Ir3Si in I4/mcm by r2SCAN+SOC => density of states N(E) averaged over approximately EF ± 0.4 eV 0.549 states/eV per atom
barium platinum germanide (BaPtGe3) in I4mm, Fe replacing Pt, 1 in 5 by r2SCAN => density of states N(E) averaged over approximately EF ± 0.4 eV 0.372 states/eV per atom